Calculated properties

crystal; system; functional; remark; initial-state contribution to the O 1s binding energy shift from the average over O atoms in the defect-free film [eV]; O 1s BE shift (initial state only, same atom, defective minus pristine) [eV]
In-Ga-Zn oxide (amorphous, 1:3:2 metal atomic ratio); "O atom (bonded to 1 Ga and 2 Zn; 3.62 Å from the defect) at an O vacancy holding one H (charge +1; as H on metal; the missing O was bonded to 2 In and 1 Ga; nearest metals Ga at 1.8 Å, In at 2.1 Å, In at 2.2 Å, Ga at 3.1 Å and Ga at 3.2 Å)"; r2SCAN meta-GGA; "not checked against measurements; a learned potential made the glass; without the cell's charged background, about 0.2 eV higher per unit of positive charge; with the core hole its sign may differ"; -0.24; 0.18
In-Ga-Zn oxide (amorphous, 3:1:2 metal atomic ratio); "O atom (bonded to 3 In and 1 Ga; 3.84 Å from the defect) at interstitial H (charge -1; as H on metal; nearest metals Ga at 1.7 Å, In at 1.9 Å, Zn at 2.2 Å, Ga at 3.0 Å and In at 3.4 Å)"; r2SCAN meta-GGA; "not checked against measurements; a learned potential made the glass; the structure isn't a minimum in HSE06; usually not the lowest form at this charge; without the cell's charged background, about 0.2 eV higher per unit of positive charge; with the core hole its sign may differ"; 0.20; 0.02
InGaZnO4 (amorphous, quench rate = 3 K/ps); "O atom (bonded to 2 Ga and 1 Zn; 3.31 Å from the defect) at an O vacancy (charge 0; the missing O was bonded to 1 In, 1 Ga and 2 Zn; nearest metals Ga at 1.7 Å, Zn at 1.7 Å, In at 2.6 Å, Zn at 2.8 Å and Ga at 3.7 Å)"; r2SCAN meta-GGA; "not checked against measurements; a learned potential made the glass; with the core hole its sign may differ"; 0.42; 0.19
amorphous In-Ga-Zn oxide (In:Ga:Zn = 1:1:2); "O atom (bonded to 1 In, 1 Ga and 2 Zn; 3.59 Å from the defect) at an O vacancy holding one H (charge -1; as H on metal; the missing O was bonded to 1 In and 2 Zn; nearest metals Zn at 1.9 Å, Zn at 2.3 Å, Zn at 2.9 Å, In at 2.9 Å and Zn at 3.3 Å)"; r2SCAN meta-GGA; "not checked against measurements; a learned potential made the glass; it may ionize in a larger cell; metals trap two of the electrons, and in HSE06 such forms are almost never as stable as charge +1; includes a lasting rearrangement of the glass; without the cell's charged background, about 0.2 eV higher per unit of positive charge; with the core hole its sign may differ"; 0.25; 0.18
amorphous ternary oxide containing indium and gallium in a mole ratio of 3 to 1; "O atom (bonded to 2 In and 1 Ga; 2.34 Å from the defect) at interstitial H (charge -1; as H on metal; nearest metals In at 1.8 Å, In at 2.0 Å, Ga at 2.8 Å, In at 3.0 Å and Ga at 3.7 Å)"; r2SCAN meta-GGA; "not checked against measurements; a learned potential made the glass; usually not the lowest form at this charge; without the cell's charged background, about 0.2 eV higher per unit of positive charge; with the core hole its sign may differ"; 0.08; -0.41
In2O3 (amorphous); "O atom (bonded to 4 In; 3.86 Å from the defect) at interstitial H (charge -1; as a hydroxyl; nearest metals In at 2.6 Å, In at 2.6 Å, In at 2.8 Å, In at 2.9 Å and In at 3.0 Å)"; r2SCAN meta-GGA; "not checked against measurements; a learned potential made the glass; it may ionize in a larger cell; metals trap two of the electrons, and in HSE06 such forms are almost never as stable as charge +1; includes a lasting rearrangement of the glass; without the cell's charged background, about 0.2 eV higher per unit of positive charge; with the core hole its sign may differ"; 0.14; -0.07
In-Ga-Zn oxide (amorphous, 4:2:3 metal atomic ratio); "O atom (bonded to 1 In and 3 Zn; 3.28 Å from the defect) at an O vacancy holding one H (charge +1; as H on metal; the missing O was bonded to 1 In, 1 Ga and 1 Zn; nearest metals Ga at 1.9 Å, Zn at 2.3 Å, In at 2.6 Å, Zn at 3.0 Å and In at 3.5 Å)"; r2SCAN meta-GGA; "not checked against measurements; a learned potential made the glass; without the cell's charged background, about 0.2 eV higher per unit of positive charge; with the core hole its sign may differ"; -0.23; 0.04
In-Ga-Zn oxide (amorphous, 2:1:3 metal atomic ratio); "O atom (bonded to 2 In and 1 Ga; 3.99 Å from the defect) at an O vacancy (charge +2; the missing O was bonded to 1 In, 1 Ga and 2 Zn; nearest metals Zn at 2.1 Å, Zn at 2.1 Å, In at 2.4 Å, Ga at 2.6 Å and In at 3.0 Å)"; r2SCAN meta-GGA; "not checked against measurements; a learned potential made the glass; without the cell's charged background, about 0.2 eV higher per unit of positive charge; with the core hole its sign may differ"; -0.34; -0.06